First-principles data

## Nb at the (21-31) twin boundary in hcp Ru, substituting for Ru 2.2 Å from the boundary plane, one solute atom per 0.93 nm²
r2SCAN results
remark: this method missed its lab check
E_seg relative to a substitutional site in bulk Ru (negative if bound): -0.45 eV